Computed values

We ran DFT-PBE on B6N5P (P31m) and found that its average electron effective mass is 0.42 m0.